hybrid DFT (HSE06) predicts that an O–Si defect pair (Oᵢ–Si(Hf)) in m-hafnium oxide (charge +1, spin 1/2, about C1 symmetry, nucleus: O with 1 O at 1.32 Å and 2 Hf at 2.20 to 2.53 Å, 1.32 Å from the atom with the most spin) has an isotropic ¹⁷O hyperfine coupling a of -28.5 MHz, an axial ¹⁷O hyperfine coupling b (A∥ = a + 2b) of -61.3 MHz, a quadrupole coupling eQVzz/h of ¹⁷O of -15.2 MHz, a field-gradient asymmetry η of 0.78, a net spin on the atom (in its Voronoi cell) of 0.337 electrons and a net s spin on the atom (in its PAW sphere) of 0.005 electrons.
DD-PBE0 on HSE06 geometries predicts that a H–Ge defect pair (Hᵢ–Ge(Si)) in quartz (silica) in No. 154 (charge 0, spin 1/2, about C1 symmetry, nucleus: O with 2 Si at 1.61 to 1.62 Å, 3.25 Å from the atom with the most spin) (remark: this charge is never the stable one) has an isotropic ¹⁷O hyperfine coupling a of -6.98 MHz, an axial ¹⁷O hyperfine coupling b (A∥ = a + 2b) of -1.37 MHz, a quadrupole coupling eQVzz/h of ¹⁷O of -5.48 MHz and a net spin on the atom (in its Voronoi cell) of 0.016 electrons.